Simulation summary

the study of adsorption in HSE06+D4 (starting from r2SCAN's structures) predicts that the (001) surface of Nb3GaSi (space group Cmmm) has a ΔE_ads of H (HSE06-D4) of -1.156 eV.
the study of adsorption in HSE06+D4 (starting from r2SCAN's structures) gives the (1 0 1) Ni3Hf2Si4 surface (space group Cmce, no. 64) a ΔE_ads of H (HSE06-D4) of -0.94 eV, an E_ads of CO (HSE06+D4) of -1.85 eV and a ΔΔE_ads(H − CO) with the D4-corrected HSE06 hybrid functional of 0.91 eV.
the study of adsorption in HSE06+D4 (starting from r2SCAN's structures) gives the (0001) surface of Zr2BS (space group P63/mmc) a ΔE_ads of H (HSE06-D4) of -1.17 eV.
the study of adsorption in HSE06+D4 (starting from r2SCAN's structures) gives the (023) surface of Pd5Ge (space group C2/m) a ΔE_ads of H (HSE06-D4) of -0.83 eV, a ΔE_ads of S (HSE06-D4) of -1.76 eV and an E_ads(H) − E_ads(S) (HSE06+D4) of 0.93 eV.
the study of adsorption in HSE06+D4 (starting from r2SCAN's structures) predicts that the (100) surface of NaSi (space group C2/c) has a ΔE_ads of H (HSE06-D4) of 0.51 eV.
the study of adsorption in HSE06+D4 (starting from r2SCAN's structures) gives the (1 1 0) GaTa4B surface (space group P4/mcc, no. 124) a ΔE_ads of H (HSE06-D4) of -1.159 eV.
the study of adsorption in HSE06+D4 (starting from r2SCAN's structures) predicts that the (0 0 1) Nb3Ba4O10 surface (space group I4/mmm, no. 139) has a ΔE_ads of H (HSE06-D4) of -0.15 eV.
the study of adsorption in HSE06+D4 (starting from r2SCAN+rVV10's structures) predicts that the (10-12) Sn3BaO4 surface (space group P-62c, no. 190) has a ΔE_ads of H (HSE06-D4) of -0.12 eV.
the study of adsorption in HSE06+D4 (starting from r2SCAN's structures) predicts that the (0 0 1) GaSrN surface (space group P4/nmm, no. 129) (slab: large) has a ΔE_ads of H (HSE06-D4) of -0.66 eV.
the study of adsorption in HSE06+D4 (starting from r2SCAN's structures) gives the (1 0 4) Be3Ni5 surface (space group P4/mmm, no. 123) a ΔE_ads of H (HSE06-D4) of -0.94 eV.
the study of adsorption in HSE06+D4 (starting from r2SCAN's structures) predicts that the (01-12) Hf5Sc3N8 surface (space group R-3m, no. 166) (remark: on one of two sides that nearly tie) has a ΔE_ads of H (HSE06-D4) of -0.63 eV.
the study of adsorption in HSE06+D4 (starting from r2SCAN's structures) gives the (0001) surface of LiMgZr (space group P-3m1) a ΔE_ads of H (HSE06-D4) of -0.82 eV, a ΔE_ads of S (HSE06-D4) of -2.61 eV and an E_ads(H) − E_ads(S) (HSE06+D4) of 1.79 eV.